First-principles data

r2SCAN gives Mg3Ag12Al (space group P4/mmm) an imaginary dielectric function ε_2 (interband only) at 0.5 eV of 52, an imaginary dielectric function ε_2 (interband only) at 0.75 eV of 18, an imaginary dielectric function ε_2 (interband only) at 1 eV of 7.1, an imaginary dielectric function ε_2 (interband only) at 1.25 eV of 3.1, an imaginary dielectric function ε_2 (interband only) at 1.5 eV of 2.0 and an imaginary dielectric function ε_2 (interband only) at 2 eV of 1.0. r²SCAN+rVV10 predicts that Cs₅Sb₂I₂ (space group No. 64) has a mean Bader charge on cesium atoms of 0.74 e, a mean Bader charge on antimony atoms of -1.03 e and a mean Bader charge on iodine atoms of -0.82 e. r2SCAN gives potassium hexafluoroyttrate (K₃YF₆) (space group No. 14) an effective hole mass along the ab-plane normal of 14 m_0 and a b-axis hole mass m_h,b of 30 m_0. r²SCAN+rVV10 predicts that Cs₂ThI₂Br₄ (space group No. 139) has a principal EFG component V_zz at the Br site of 2.08 ×10²¹ V/m², a η of the EFG at Br of 0.38, an abs(C_Q) for Br of 15.5 MHz and a highest pure quadrupole resonance frequency of bromine of 7.94 MHz.